When an inhibitor layer of pinacolborane (bound by HBpin → HBpin*) on bare TiN(100) surface (1.78 nm² cell, 0.6 molecules per nm²) is calculated with transition-state theory on r2SCAN+rVV10 (remark: this method missed its lab check on layers' densities and losses; its electronic state is in doubt), the log10[k_des,mol (s⁻¹)] at 150 °C is -1.7, the log10[k_des,mol (s⁻¹)] at 250 °C is 2.2, the log10[k_des,mol (s⁻¹)] at 350 °C is 4.8 and the log10[k_des,mol (s⁻¹)] at 450 °C is 6.6.

We ran transition-state theory on rev-vdW-DF2//r2SCAN+rVV10 on the reaction C4H11OSi* → CH3* + C3H8OSi* at a full inhibitor layer of methoxytrimethylsilane (bound by SiMe3(OMe) → SiC4H11O* + ½ H2; 2.6 per nm²) on pristine Mo(110) (1.54 nm² cell) (remark: r2SCAN+rVV10 missed its lab check on layers' densities and losses; a higher saddle may lie on the way; faster ways of decomposing weren't searched; other bonds change too; the product can fall back, so it assumes a further step that takes 1 s; the products may lie far above their lowest places; with estimated vibrations) and found that its base-10 logarithm of the per-site net rate in s⁻¹ at 150 °C, assuming no competing reactions is -0.2, its base-10 logarithm of the per-site net rate in s⁻¹ at 250 °C, assuming no competing reactions is -0.2, its base-10 logarithm of the per-site net rate in s⁻¹ at 350 °C, assuming no competing reactions is -0.3 and its base-10 logarithm of the per-site net rate in s⁻¹ at 450 °C, assuming no competing reactions is -0.3.